ZnCaBaCs₂Se₄ (Cm, #8), ε_biax = +1% in the (010) plane; DFT (r2SCAN); energy relative to the unstrained cell: 0.681 meV/atom; mean in-plane stress, positive in tension: 0.293 GPa
YAgCa₂ (P4mm, #99), using the Ca₂MgY cell parameters; HISS+SOC; computed band gap: 0.00 eV
CdZnAt₄ (P222₁, #17); DFT (r2SCAN); lattice constant a: 6.607 Å; lattice constant b: 12.26 Å; lattice constant c: 6.566 Å; density: 6.356 g/cm³; mean distance to the nearest neighbour: 2.785 Å
AlCuAu (Ama2, #40); DFT (PBEsol); volume: 14.2 Å³/atom
MoVF₆ (R3̄, #148), under uniaxial strain of +2.25% in the [112̄0] direction, other dimensions fixed; hybrid DFT (HSE06); lowest optical phonon at the zone centre (negative if imaginary): 91.19 cm⁻¹
W₅Mo₃ (Pmm2, #25), using the Nb₃W₅ cell parameters; hybrid DFT (HSE06); density of states within about 0.2 eV of the Fermi level: 0.300 states/eV per atom
NbInF₆ (Fm3̄m, #225); hybrid DFT (HSE06); lowest optical phonon at the zone centre (negative if imaginary): 16.67 cm⁻¹
Al₂GaB₂P₅ (R3m, #160); PET-OMat-S (machine-learned potential); shear modulus (Hill average): 59.03 GPa; Young's modulus (Hill average): 147.8 GPa; elastic constant C11: 172.7 GPa; elastic constant C12: 51.65 GPa; elastic constant C13: 54.20 GPa; elastic constant C33: 236.2 GPa
MgZr2Cu (P4mm); DFT (PBEsol); volume: 19.3 Å³/atom
In2S2Se (R-3m); vdW-DF-cx; formation energy: -0.65 eV/atom
Ga₅P₂As₂Sb (R3m, #160), pressure: 6 GPa; hybrid DFT (HSE06); volume: 21.4 Å³/atom
Ir₂NbHfCa (I4̄m2, #119); r2SCAN-L; density of states within about 0.2 eV of the Fermi level: 0.586 states/eV per atom
CrMo₄ (P1̄, #2); DFT (r2SCAN); lattice constant a: 3.104 Å; lattice constant b: 5.128 Å; lattice constant c: 5.131 Å; density: 9.746 g/cm³; mean distance to the nearest neighbour: 2.658 Å; mean distance from Cr to its 8 nearest neighbours: 2.660 Å
Hf₃MgC (Pm3̄m, #221), using the MgTi₃C cell parameters; TM; density of states within about 0.2 eV of the Fermi level: 0.386 states/eV per atom
RhIrLa (Imma, #74); DFT (r2SCAN); density: 12.74 g/cm³; mean distance to the nearest neighbour: 2.864 Å; lattice constant a: 5.404 Å; lattice constant b: 5.435 Å; lattice constant c: 7.703 Å; mean distance from the Rh site to its 6 nearest neighbours: 2.717 Å
SnCu₄Sb₁₀ (R3m, #160); PET-OMat-S (machine-learned potential); lowest optical phonon at the zone centre (negative if imaginary): 25.71 cm⁻¹
rock salt AlN, ε_biax = +1.2% in the (001) plane; DFT (PBEsol); computed band gap: 4.23 eV; vs lab value: unstrained AlN (2H, P63mc): band gap 6.2 eV (300 K)
Ga₂S₂Te (Cc, #9), uniaxially strained by -3% along [100]; evGW0@PBEsol; computed band gap: 2.90 eV
ScSeO3Cl (P21/m); DFT (r2SCAN); mean distance from Cl to its 2 nearest neighbours: 2.537 Å
IrTiP (F4̄3m, #216); DFT (PBEsol); mean electron effective mass: 0.55 m_e
MgZnSn2As4 (Pc); DFT (r2SCAN); hole mass (harmonic mean over directions): 0.168 m_e
CaS₂ (C2/c, #15); DFT (r2SCAN) (remark: doubtful); mean electron effective mass: 0.32 m_e
RhKS₂ (P3̄m1, #164); PET-OMat-S (machine-learned potential) (remark: without LO-TO splitting); highest zone-center phonon frequency: 317 cm-1
Al₂S₂Se (Cc, #9); DFT (r2SCAN) (remark: without LO-TO splitting); highest zone-center phonon frequency: 504 cm-1